According to MACE-MPA-0 (machine-learned potential), MnCu$_{4}$ZnGa$_{2}$ (P4/mmm) has an elastic constant C44 of 61.89 GPa, a Poisson's ratio (Hill average) of 0.376, a longitudinal speed of sound in a polycrystal of 4.272 km/s, a transverse speed of sound in a polycrystal of 1.907 km/s and an elastic Debye temperature of 270.4 K.